DFT results

r2SCAN meta-GGA predicts that BaTiP2 [R-3m] has a B_0 of 74 GPa. r2SCAN meta-GGA gives tetragonal CrNbN [P4/nmm, #129] an E_f of -0.82 eV per atom.